formula  case  theory  remark  reaction energy to the separated products [eV]  E_rxn, adsorbed final state, no desorption [eV]  desorption energy of the volatile product [eV]
pristine Ru(0001) surface  reaction NMe2* + H* → HNMe2 (ligand's removal by adsorbed hydrogen; following HNMe2 → NMe2* + H*), slab model with a 1.01 nm² lateral cell  rev-vdW-DF2//r2SCAN+rVV10  not checked against measurements  1.62  0.23  1.40